Calculations on a (10$\bar{1}$0) surface slab of La$_2$Pd$_6$Al (thickness ≈ 10 Å, indices referred to the ordered cell) with LDA yield a calculated energy band gap of 0.00 eV.
Calculations on MgS (P4$_2$/mnm, No. 136) with HSE06 yield a crystal density of 1.980 g/cm^3, a mean nearest-neighbour distance of 2.431 Å, an a of 6.829 Å, a c lattice constant of 4.054 Å and a mean S–neighbor distance (4 nearest neighbors) of 2.449 Å. When MgS (cubic, Fm-3m) is measured, the density is 2.68 g/cm³ (theoretical density).
Calculations on Zn2AgF5 (Cmcm) with HSE06 yield a volume of 13.4 Å3/atom.
Calculations on CoCu (R-3m) with HISS yield a largest atomic spin magnetic moment of 1.886 μB.
With PBEsol, we obtain for RuZnO$_4$(001) surface (P2/c, No. 13) (10.0 Å thin film) a specific surface energy of 1.07 J/m2.
With r2SCAN+D3(BJ), we obtain for ordered Zr$_{0.25}$Ti$_{0.75}$Se$_3$ (Cm, No. 8) an E$_{form}$ of -1.03 eV per atom.
Calculations on Pd$_2$NiIn$_3$ (P4/mmm, No. 123) with r2SCAN yield a volume of 16.7 Å3/atom.
Calculations on BaInTaO$_5$ (C2/c, No. 15) with HSE06 yield a calculated largest E$_g$ near the Fermi energy of 4.269 eV and a calculated ε(lowest unoccupied) − ε(highest occupied) of 4.269 eV.
Calculations on an isolated sheet of TlHCl$_2$ (P2$_1$/m, No. 11) (N = 3 layers) with HSE06 yield a valence band maximum below the vacuum level of 7.33 eV.
Calculations on Rb$_2$PdH$_4$(100) surface (I4/mmm, No. 139) (6.0 Å thin film) with HSE06 yield a conduction band minimum below the vacuum level of 1.25 eV.
Calculations on Ta$_8$Pt(100) surface (I4/mmm, No. 139) (9.6 Å thin film) with PBEsol yield a work function Φ of 4.05 eV.
With PET-OMAD-S (machine-learned potential), we obtain for HfRuSi (Pnma) a volume of 15.5 Å3/atom.
Calculations on a (101) surface slab of Sc$_3$PdGa$_2$ (approximately 9 Å thick, {310} in cubic notation) with vdW-DF-cx yield an electronic DOS in a window of about ±0.2 eV centered on the Fermi energy of 0.771 states/eV per atom.
Calculations on SnPtS$_3$Se (Cm, No. 8) with r2SCAN-L yield a hole conductivity effective mass (directional harmonic mean) of 0.848 m₀.
With PBEsol, we obtain for the Nb$_{\mathrm{Sn}}$ defect (next to 4 S and 2 Te) in a sheet of ordered SnS$_{1.5}$Te$_{0.5}$ (1 of 12 replaced) (remark: doubtful) a substitution energy of -0.95 eV.
Calculations on CaAu$_3$Sn$_3$(010) surface (P2$_1$/m, No. 11) (7.0 Å thin film) with vdW-DF2 yield an electronic DOS in a window of about ±0.2 eV centered on the Fermi energy of 0.324 states/eV per atom.